DFT results

Ca3Zn2Si2 [C2/m] by DFT (r2SCAN) → occupation n_3d per Zn atom 10, mean energy of the filled zinc 3d states measured from the Fermi level -7.56 eV, occupation n_3p per Si atom 4.0, mean energy of the filled silicon 3p states measured from the Fermi level -2.18 eV
In$_3$Ag$_{12}$Cu [P4/mmm] by DFT (r2SCAN) → occupation n_3d per Cu atom 9.8, mean energy of the filled copper 3d states measured from the Fermi level -2.33 eV, occupation n_4d per Ag atom 9.8, mean energy of the filled silver 4d states measured from the Fermi level -5.08 eV, occupation n_5s per In atom 1.4, mean energy of the filled indium 5s states measured from the Fermi level -5.98 eV